Computed values

Within SevenNet-0 (machine-learned potential), NiFe in R-3m, no. 166 (+0.5% biaxial strain in the (0001) plane) is found to have an energy relative to the unstrained structure of 0.604 meV atom⁻¹ and a mean in-plane stress σ<sub>∥</sub> (positive = tensile) of 1.680 GPa.

Within MACE-MPA-0 (machine-learned potential), RbCl in Pm-3m (-2.4% biaxial strain in the (110) plane) is found to have an energy relative to the unstrained structure of 3.767 meV atom⁻¹ and a mean in-plane stress σ<sub>∥</sub> (positive = tensile) of -0.856 GPa.

In3PAsSb in Cm (+2.25% biaxial strain in the (001) plane, other dimensions held) was studied in PET-MAD-S 1.6 (machine-learned potential), where its energy relative to the unstrained structure equals 11.13 meV atom⁻¹ and its mean in-plane stress σ<sub>∥</sub> (positive = tensile) equals 2.540 GPa.

Within SevenNet-0+D3(BJ) (machine-learned potential), NaCl-type GaN (-3% biaxial strain in the (001) plane) is found to have an energy relative to the unstrained structure of 14.79 meV atom⁻¹ and a mean in-plane stress σ<sub>∥</sub> (positive = tensile) of -8.925 GPa.

SnGeSi<sub>2</sub>O<sub>8</sub> in C2, no. 5 (-1% uniaxial strain along [100]) was studied in DFT (PBE), where its energy relative to the unstrained structure equals 0.250 meV atom⁻¹ and its stress along the uniaxial loading direction (positive for tension) equals -0.298 GPa.

GdCuSb<sub>2</sub> in P4/nmm, no. 129 (-0.5% biaxial strain in the (100) plane) was studied in CHGNet 0.3.0 (machine-learned potential), where its energy relative to the unstrained structure equals 0.214 meV atom⁻¹ and its mean in-plane stress σ<sub>∥</sub> (positive = tensile) equals -0.310 GPa.

WMoSi4 in P2 (-1.5% biaxial strain in the (001) plane) was studied in PET-OMat-S (machine-learned potential), where its energy relative to the unstrained structure equals 7.006 meV atom⁻¹ and its mean in-plane stress σ<sub>∥</sub> (positive = tensile) equals -5.664 GPa.

Pb<sub>3</sub>SnS<sub>2</sub>Se<sub>2</sub> in Pmmm, no. 47 (-3% uniaxial strain along [100]) was studied in DFT (PBE), where its energy relative to the unstrained structure equals 4.748 meV atom⁻¹ and its stress along the uniaxial loading direction (positive for tension) equals -1.773 GPa.

ordered Hf<sub>0.5</sub>Ti<sub>0.5</sub>O<sub>2</sub> in I4<sub>1</sub>md, no. 109 (+2.25% biaxial strain in the (001) plane, other dimensions held) was studied in SevenNet-0 (machine-learned potential), where its energy relative to the unstrained structure equals 13.74 meV atom⁻¹ and its mean in-plane stress σ<sub>∥</sub> (positive = tensile) equals 7.795 GPa.

Within MS2, ordered Ge<sub>0.25</sub>Si<sub>0.75</sub> in Pmc2<sub>1</sub>, no. 26 (+4.5% shear strain between [001] and [100]) is found to have an energy relative to the unstrained structure of 6.849 meV atom⁻¹ and a shearing stress of 2.370 GPa.

Ga5As2Sb3 in R3m (+3% uniaxial strain along [0001], other dimensions held) was studied in DFT (PBE), where its energy relative to the unstrained structure equals 7.297 meV atom⁻¹ and its stress along the uniaxial loading direction (positive for tension) equals 2.887 GPa.

SrAgAs in P6<sub>3</sub>/mmc, no. 194 (-1.2% uniaxial strain along [1-100]) was studied in DFT (LDA), where its energy relative to the unstrained structure equals 1.273 meV atom⁻¹ and its stress along the uniaxial loading direction (positive for tension) equals -1.433 GPa.

Within PET-MAD-S 1.6 (machine-learned potential), GaIn5N6 in P3m1 (+3% biaxial strain in the (11-20) plane) is found to have an energy relative to the unstrained structure of 20.37 meV atom⁻¹ and a mean in-plane stress σ<sub>∥</sub> (positive = tensile) of 7.262 GPa.

PtCuSn<sub>2</sub> in P-3m1, no. 164 (-1% biaxial strain in the (0001) plane) was studied in PET-OMat-S (machine-learned potential), where its energy relative to the unstrained structure equals 1.736 meV atom⁻¹ and its mean in-plane stress σ<sub>∥</sub> (positive = tensile) equals -1.389 GPa.

Within DFT (PBEsol), Ba<sub>2</sub>HfZrP<sub>4</sub> in P4mm, no. 99 (+2% biaxial strain in the (001) plane, other dimensions held) is found to have an energy relative to the unstrained structure of 10.95 meV atom⁻¹ and a mean in-plane stress σ<sub>∥</sub> (positive = tensile) of 3.101 GPa.

cotunnite (PbCl<sub>2</sub>) (+1.5% biaxial strain in the (001) plane) was studied in PET-OMat-S (machine-learned potential), where its energy relative to the unstrained structure equals 1.599 meV atom⁻¹ and its mean in-plane stress σ<sub>∥</sub> (positive = tensile) equals 0.581 GPa.

Within PET-OMat-S (machine-learned potential), AuAg3 in Cmmm (-1.5% uniaxial strain along [001]) is found to have an energy relative to the unstrained structure of 0.749 meV atom⁻¹ and a stress along the uniaxial loading direction (positive for tension) of -0.918 GPa.

rocksalt TbAs (-2.25% biaxial strain in the (001) plane) was studied in DFT (PBE) (remark: doubtful: it includes the strain energy of another functional's geometry), where its energy relative to the unstrained structure equals 41.72 meV atom⁻¹.

CoCu in C2/m, no. 12 (+1.6% uniaxial strain along [100], other dimensions held) was studied in MEAM (force field), where its energy relative to the unstrained structure equals 2.347 meV atom⁻¹ and its stress along the uniaxial loading direction (positive for tension) equals 3.385 GPa.

Within DFT (PBEsol), Mg<sub>2</sub>GeSiO<sub>6</sub> in Cc, no. 9 (-2.4% biaxial strain in the (010) plane) is found to have an energy relative to the unstrained structure of 9.601 meV atom⁻¹ and a mean in-plane stress σ<sub>∥</sub> (positive = tensile) of -5.924 GPa.

rutile MgF<sub>2</sub> (-3.6% biaxial strain in the (001) plane) was studied in PET-OMAD-S (machine-learned potential), where its energy relative to the unstrained structure equals 17.42 meV atom⁻¹ and its mean in-plane stress σ<sub>∥</sub> (positive = tensile) equals -7.352 GPa.

Within SevenNet-l3i5+D3(BJ) (machine-learned potential), 2H-PbI2 in P-3m1 (-2.4% biaxial strain in the (0001) plane) is found to have an energy relative to the unstrained structure of 3.816 meV atom⁻¹ and a mean in-plane stress σ<sub>∥</sub> (positive = tensile) of -0.627 GPa.

ScYAl2N4 in P2/m (-4.5% biaxial strain in the (010) plane) was studied in DFT (PBEsol), where its energy relative to the unstrained structure equals 68.18 meV atom⁻¹ and its mean in-plane stress σ<sub>∥</sub> (positive = tensile) equals -24.22 GPa.

Cs<sub>2</sub>ZrI<sub>6</sub> in Fm-3m, no. 225 (-1.6% biaxial strain in the (001) plane) was studied in PET-OMAD-S (machine-learned potential), where its energy relative to the unstrained structure equals 1.395 meV atom⁻¹ and its mean in-plane stress σ<sub>∥</sub> (positive = tensile) equals -0.341 GPa.

Within GFN1-xTB (tight binding), GeSi<sub>2</sub> in Cm, no. 8 (+2% uniaxial strain along [100]) is found to have an energy relative to the unstrained structure of 2.952 meV atom⁻¹ and a stress along the uniaxial loading direction (positive for tension) of 2.045 GPa.

TaNb<sub>3</sub>W<sub>4</sub>Mo<sub>4</sub> in Cm, no. 8 (-3% uniaxial strain along [100]) was studied in SevenNet-0 (machine-learned potential), where its energy relative to the unstrained structure equals 4.747 meV atom⁻¹ and its stress along the uniaxial loading direction (positive for tension) equals -3.044 GPa.

palmierite-type Ba<sub>3</sub>Nb<sub>2</sub>O<sub>8</sub> in R-3m, no. 166 (+5.4% shear strain between [0001] and [1-100]) was studied in DFT (PBEsol), where its energy relative to the unstrained structure equals 3.437 meV atom⁻¹ and its shearing stress equals 1.225 GPa.

HfMo<sub>3</sub>N<sub>4</sub> in P2/m, no. 10 (+4.5% shear strain between [001] and [010]) was studied in SevenNet-0 (machine-learned potential), where its energy relative to the unstrained structure equals 7.308 meV atom⁻¹ and its shearing stress equals 4.990 GPa.

Ga2AsBi in P-4m2 (-1.5% biaxial strain in the (110) plane) was studied in SevenNet-0 (machine-learned potential), where its energy relative to the unstrained structure equals 1.970 meV atom⁻¹ and its mean in-plane stress σ<sub>∥</sub> (positive = tensile) equals -0.761 GPa.

Within PET-OMAD-S+D3(BJ) (machine-learned potential), 2H-GaS (+4.5% biaxial strain in the (0001) plane, other dimensions held) is found to have an energy relative to the unstrained structure of 35.02 meV atom⁻¹ and a mean in-plane stress σ<sub>∥</sub> (positive = tensile) of 5.517 GPa.

Within GFN1-xTB (tight binding), fluorite-type CoSi<sub>2</sub> in Fm-3m, no. 225 (-1.5% biaxial strain in the (001) plane) is found to have an energy relative to the unstrained structure of 2.967 meV atom⁻¹ and a mean in-plane stress σ<sub>∥</sub> (positive = tensile) of -2.232 GPa.

PbB2GeO6 in R-3 (+3% biaxial strain in the (0001) plane, other dimensions held) was studied in DFT (PBE), where its energy relative to the unstrained structure equals 20.92 meV atom⁻¹ and its mean in-plane stress σ<sub>∥</sub> (positive = tensile) equals 9.073 GPa.